First-principles data

## RbCr₃O₈ (#12), at a temperature of 300 K
r2SCAN+U results
lattice thermal conductivity (a): 1.7 W/(m K)
lattice thermal conductivity (b): 2.5 W/(m K)
lattice thermal conductivity (c): 0.77 W/(m K)

## strontianite (SrCO3) (Pnma), at 600 K
r2SCAN results
lattice thermal conductivity (a): 2.1 W/(m K)